aqueous cleavage of the Si-H bond of SiH-H on an edge of a ten-atom cage cut from silicon and capped with H, as on a (100) face (a cluster model of silicon) by acid hydrolysis with H3O⁺, 3 further explicit waters, etchant at 1 mol/L, direct path with no adduct by ωB97M-V/SMD//B3LYP-D4 (remark: this method missed its lab check; the change with temperature is unreliable; probably too high, as the hydronium must stay beside the bond) → activation free energy at 80 °C (largest rise from the reactants or any earlier minimum) 145.5 kJ mol⁻¹, log10(k_Eyring/s⁻¹) per bond at 80 °C with 1 mol/L etchant -8.7, activation free energy at 160 °C (largest rise from the reactants or any earlier minimum) 160.7 kJ mol⁻¹, log10(k_Eyring/s⁻¹) per bond at 160 °C with 1 mol/L etchant -6.4
baddeleyite-type HfO₂, complex of Zr on the Hf site and an O monovacancy (Zr_Hf–V_O), charge -1, spin 1/2, on the O site with 4 Hf at a mean 2.20 Å, about C1 symmetry, nucleus: O with 2 Hf at 2.00 to 2.08 Å and 1 Zr at 2.12 Å, 2.12 Å from the atom with the most spin by DD-PBE0 on HSE06 geometries → ¹⁷O hyperfine coupling (Axx + Ayy + Azz)/3 -0.80 MHz, ¹⁷O anisotropic hfi parameter (A∥ − a)/2 -3.37 MHz, eQV_zz/h at the ¹⁷O nucleus 0.93 MHz, Voronoi atomic spin population ρ 0.051 electrons
N₂H₄(ads) → NH₂NH(ads) + H(ads) on Mo(110) at a C₆H₆ precoverage of 1.1 nm⁻², 1.75 nm² cell by rev-vdW-DF2 (remark: not checked against measurements) → reaction energy for separately adsorbed reactants and products -1.40 eV
amorphous oxide of In and Zn in the atomic ratio 1:1, O atom (bonded to 3 In and 1 Zn; 3.36 Å from the defect) at an O vacancy with one H 2.3 Å away (charge -1; as H on metal; the missing O was bonded to 1 In and 3 Zn; the metals nearest to the vacant site are In at 1.5 Å, Zn at 1.7 Å, Zn at 1.9 Å, Zn at 2.4 Å and Zn at 3.4 Å) by r²SCAN (remark: such values missed their lab check; a learned potential made the glass; it may ionize in a larger cell; metals trap two of the electrons, and in HSE06 such forms are almost never as stable as charge +1) → ¹⁷O quadrupole coupling constant (C_Q) -1.60 MHz, EFG asymmetry parameter η 0.33